{"compound": "C", "space_group": "Fd-3m", "system": "Mg on C's site next to N on C's site, charge +1, spin 1, about C3v symmetry, nucleus: C with 4 C at 1.52 to 1.55 Å, 2.31 Å from the atom with the most spin, mean of 3 alike", "method": "DD-PBE0 on HSE06 geometries", "isotropic ¹³C hyperfine coupling a [MHz]": 12.1, "axial ¹³C hyperfine coupling b (A∥ = a + 2b) [MHz]": 2.51, "net spin on the atom (in its Voronoi cell) [electrons]": 0.036}
{"compound": "4H-SiC", "system": "Ga–B complex (GaSi–BC), 4H polytype, charge -1, spin 1/2, on the hexagonal site of Si and the quasi-cubic site of C, about Cs symmetry, nucleus: C with 4 Si at 1.88 to 1.90 Å, 2.99 Å from the atom with the most spin", "method": "HSE06", "isotropic ¹³C hyperfine coupling a [MHz]": 13.4, "axial ¹³C hyperfine coupling b (A∥ = a + 2b) [MHz]": 3.59, "net spin on the atom (in its Voronoi cell) [electrons]": 0.034, "net s spin on the atom (in its PAW sphere) [electrons]": 0.002, "net p spin on the atom (in its PAW sphere) [electrons]": 0.019}